DFT results

formula & symmetry & case & functional & remark & result \\
\hline
niobium nickel silicide (NbNi2Si2) & I4/mmm, #139 & - & LDA & doubtful: it includes the strain energy of another functional's geometry & energy of formation -0.66 eV per atom \\
barium silicide (BaSi2) & P4332, #212 & Bi-for-Si substitution, sublattice concentration 1/32 & WC & doubtful: it includes the strain energy of another functional's geometry & substitution energy 0.63 eV \\
Hf2TiSe3Te3 & P3m1, #156 & Sb-for-Te substitution (site 1 of 3), sublattice concentration 1/12 & HSE06+D3(BJ) & - & density of states within about 0.4 eV of the Fermi level 0.162 states/eV per atom \\
rubidium indium molybdenum oxide (RbInMo2O8) & P-3m1, #164 & F-for-O substitution (1-fold site), sublattice concentration 1/24 & LDA & - & net spin moment of the cell 1 μB; largest spin moment on one atom 0.664 μB \\
Ta4IrCo & P4/mcc & - & r²SCAN-L & - & density of states within about 0.4 eV of the Fermi level 0.871 states/eV per atom \\
TaAu2Cu intermetallic & P4/mmm, #123 & (110) face, slab thickness = 4.1 Å & r²SCAN & - & work function 4.50 eV \\
LaYFe2CGe2 (010) surface & Cm, #8 & slab thickness = 6.0 Å & PBEsol & - & surface energy 1.99 J/m² \\
Cr2GaC MAX phase & P63/mmc, #194 & Li-for-Ga substitution, sublattice concentration 1/8 & HSE06 & - & density of states within about 0.4 eV of the Fermi level 0.353 states/eV per atom \\